Formula	Symmetry	Functional	Lightness (L*)	a*	Yellowness (b*)	C*
tetragonal BaScPd	P4/nmm	r²SCAN	79	1	24	24
tetragonal V3Fe	P4/mmm	r²SCAN	82	0.00	6	6
tetragonal Hf3Te2	I4/mmm	r²SCAN+rVV10	67	-2	-3	4
KPdSn	C2/m	r²SCAN	77	0.00	4	4
LaCoRuGa2	I-4m2	r²SCAN	76	2	4	4
tetragonal Nb4GaSb2	I4/mcm	r²SCAN	77	1	1	2
orthorhombic Y3RhPt2Ga2Sn	Amm2	r²SCAN	75	-2	0.00	2
tetragonal CaCu4P2	P4_2/mnm	r²SCAN	74	-3	2	4
La2TiRh4Si3	P-4m2	r²SCAN	75	-3	1	4
monoclinic Y6InGe2Te3	C2/m	r²SCAN+rVV10	65	2	0.00	2
tetragonal YNiRuGe2	I-4m2	r²SCAN	71	7	1	7
tetragonal KRhP	P4/nmm	r²SCAN+rVV10	58	-3	-14	14
hexagonal Mg14CuZn	P-6m2	r²SCAN	96	0.00	0.00	0.00
Mg8IrBi2	C2/m	r²SCAN	82	-2	-4	4
cubic AgCd	Pm-3m	r²SCAN	81	0.00	-5	5
tetragonal InGa2Te4	P-42m	r²SCAN+rVV10	62	-3	-5	6
orthorhombic TaNbRhCu	Pmmm	r²SCAN	85	0.00	14	14
monoclinic Ca4Pt2In5	P2/m	r²SCAN	81	1	2	2
Y2Zn3Al	Fmmm	r²SCAN	76	3	21	21
orthorhombic ordered Ba0.5Ca0.5Pt5	Pmmm	r²SCAN	84	-2	3	3
monoclinic Ca2Cu	C2/m	r²SCAN	86	0.00	11	11
NbWB	Cmcm	r²SCAN	78	-1	5	5
tetragonal YMg8Zn4	I4/mmm	r²SCAN	90	0.00	0.00	0.00
orthorhombic La4GaBiN	Cmcm	r²SCAN+rVV10	70	-1	1	1
orthorhombic Ba2PdAg3	Fmmm	r²SCAN	75	0.00	7	7
cubic PtBe	Pm-3m	r²SCAN	77	1	6	6
cubic BaRhSb	P2_13	r²SCAN+rVV10	76	0.00	1	1
tetragonal Sc4Au5In	P4/mmm	r²SCAN	76	2	9	9
orthorhombic Sr2Cu2ZnAl	Ibam	r²SCAN	87	-2	10	10
tetragonal Sr2Pd4AuSb3	P-4m2	r²SCAN	75	6	7	9
trigonal Sc2Mg3Pd4	P-3m1	r²SCAN	74	1	9	9
tetragonal YAu2Si2	P4/nmm	r²SCAN	80	-2	3	3